DFT results

We ran MS1 on a (110) slab of CaY2Se4 (Imma, No. 74) (8.7 Å slab) and found that its calculated Eg is 2.13 eV.

When a bismuth-for-indium substitution (6-fold site) in Pt2In3 (P-3m1, No. 164) (1 out of 18) is calculated with r2SCAN meta-GGA, the energy of substitution is 1.57 eV.

We ran HISS on a (110) slab of HfZr4Ag (P4/mmm, No. 123) (6.6 Å slab) and found that its calculated Eg is 0.00 eV.

We ran r2SCAN meta-GGA on cubic BaFeO3 and found that its density of states within about 0.4 eV of the Fermi energy is 0.166 states/eV per atom and its highest spin magnetic moment among all atomic sites is 3.354 Bohr magnetons.

When Cu4CdSn3Bi4 (P-43m) is calculated with MS-PBEl, the cell volume per atom is 23.6 A^3/atom.

When a (110) slab of V4W3Cr (P4/mmm, No. 123) (4.3 Å slab) is calculated with HISS, the density of states within about 0.2 eV of the Fermi energy is 1.056 states/eV per atom.

We ran r2SCAN+D3(BJ) on 4H-NbSe2 and found that its lattice constant a is 3.462 angstrom and its c is 25.32 angstrom. As measured, NbSe2 (P-6m2) has a = 3.44, c = 25.24 Å (4Ha).

We ran PBEsol+DMFT on a (100) slab of MnAuAg (I4mm, No. 107) (5.0 Å slab) and found that its largest long-lived d-shell local moment in the paramagnetic state is 3.981 Bohr magnetons and its max. instantaneous d moment is 4.030 Bohr magnetons.

We ran HSE06 hybrid DFT on a nitrogen-for-oxygen substitution (6-fold site) in Ac2O3 (P-3m1, No. 164) (1 out of 27) (remark: doubtful: two programs disagree under PBEsol) and found that its highest spin magnetic moment among all atomic sites is 0.863 Bohr magnetons.

When the (100) surface of ZrCoSi (Pnma) (9.6 Å film) is calculated with r2SCAN meta-GGA, the surface energy is 2.40 J/m^2.

When a rhenium-for-manganese substitution in MgMnAu2 (P4/mmm, No. 123) (1 out of 8) is calculated with GAM (remark: doubtful), the density of states within about 0.4 eV of the Fermi energy is 0.451 states/eV per atom, the spin polarisation of the electronic states near the Fermi level is -15.64 %, the total magnetization of the cell is 29.02 Bohr magnetons and the highest spin magnetic moment among all atomic sites is 4.107 Bohr magnetons.

When a bismuth-for-tellurium substitution (site 1 of 4) in ordered In0.25Al0.75Te (P63mc, No. 186) (1 out of 24) is calculated with HSE06+D3(BJ) (remark: doubtful: it includes the strain energy of another functional's geometry), the energy of substitution is 1.82 eV.

When a neutral niobium-site vacancy in Dion–Jacobson layered perovskite CsBiNb2O7 (calculated in a cell of 44 atoms) is calculated with vdW-DF-cx, the total magnetization of the cell is 3 Bohr magnetons and the highest spin magnetic moment among all atomic sites is 0.967 Bohr magnetons.

When Hf2CSe (R3m, No. 160) is calculated with OFR2, the density of states within about 0.4 eV of the Fermi energy is 0.175 states/eV per atom.

We ran r2SCAN+D3(BJ) on a two-dimensional crystal of NbMo2Se6 (Cm, No. 8) (2-layer slab) and found that its density of states within about 0.2 eV of the Fermi energy is 0.440 states/eV per atom.

When the (110) surface of Ni2CuAl (Pmmm) (4.1 Å film) is calculated with optPBE-vdW, the surface energy is 1.66 J/m^2.